O vacancy near the SiO2/4H-SiC interface on the polar basal-plane faces, 1.2 Å into the amorphous SiO2 from interface 2, the C face, (000-1), of 4H-SiC against SiO2, total charge 0, reaction: among the atoms of Si-Si + H2, a step that breaks H-H and forms Si-H and Si-H by r²SCAN (remark: one path at one site in one model; a more direct path may be much lower; not checked against measurements) => forward barrier 0.82 eV, reverse barrier 2.84 eV